Simulation summary

r2SCAN molecular dynamics predicts that the recoil ejection of HfF from the surface of reconstructed m-HfO2(001) (initially bare) with 11.4 per nm² of O→2 F substitutions (E_kick = 22.13 eV away from the surface along its normal, on HfF as a whole incl. bridging ligands, single run, 3 Hf-O, 3 Hf-F and 1 F-Hf anchoring bonds, Hf 1.41 Å below the topmost atom, 1.06 nm² cell, 0 K, fragment tracked as kicked atoms with attached ligands, dissociated ones removed) (remark: may be off, as the trajectory didn't conserve energy well) has a magnetization inside the outgoing fragment's atomic spheres at 313.66 fs of 0.00 μB and a magnetization inside the outgoing fragment's atomic spheres at 351 fs of 0.00 μB.

r2SCAN molecular dynamics gives the recoil ejection of MoS from the surface of S-modified Mo(110) (1.2 S nm⁻² added to the bare surface) (10.77 eV outward recoil normal to the surface applied to all of MoS including shared ligands, one trajectory, 10 Mo-Mo and 3 S-Mo bonds to the surface, Mo 1.66 Å below the highest atom, A = 0.84 nm², T = 0 K, fragment tracked as kicked atoms plus retained ligands, lost pieces excluded) a magnetization inside the outgoing fragment's atomic spheres at 173.78 fs of 4.50 μB, a magnetization inside the outgoing fragment's atomic spheres at 178.03 fs of 4.51 μB and a magnetization inside the outgoing fragment's atomic spheres at 233.24 fs of 4.55 μB.

r2SCAN molecular dynamics predicts that the recoil ejection of AlCl2 from the surface of α-Al2O3(0001), clean to start with, with oxygen replaced by 2 chlorine atoms at 5.1 per nm² (AlCl2 given 4.294 eV along the outward surface normal as one unit, bound by 2 Al-Cl bonds, Al 1.59 Å beneath the top atom, 1.37 nm² cell, T = 0 K, one MD run, leaving fragment counted as the kicked atoms and any ligands that stayed on them, without those that detached) (remark: may be off, as the trajectory didn't conserve energy well) has a magnetization inside the outgoing fragment's atomic spheres at 20.04 fs of 0.00 μB, a magnetization inside the outgoing fragment's atomic spheres at 41.04 fs of 0.00 μB and a magnetization inside the outgoing fragment's atomic spheres at 74.04 fs of 0.00 μB.

r2SCAN molecular dynamics predicts that the recoil ejection of SiF2 from the surface of HF-modified (5.5 nm⁻²) reconstructed a-SiO2 surface with free OH (SiF2 given 19.89 eV along the outward surface normal as one unit, bound by 2 Si-O bonds, Si 2.10 Å beneath the top atom, 1.45 nm² cell, T = 0 K, one MD run, leaving fragment counted as the kicked atoms and any ligands that stayed on them, without those that detached) (remark: a learned potential made the glass) has a magnetization inside the outgoing fragment's atomic spheres at 7.09 fs of 0.00 μB, a magnetization inside the outgoing fragment's atomic spheres at 14.27 fs of 0.00 μB, a magnetization inside the outgoing fragment's atomic spheres at 22.92 fs of 0.00 μB, a magnetization inside the outgoing fragment's atomic spheres at 32.37 fs of 0.16 μB, a magnetization inside the outgoing fragment's atomic spheres at 44.34 fs of 0.16 μB and a magnetization inside the outgoing fragment's atomic spheres at 57.84 fs of 0.20 μB.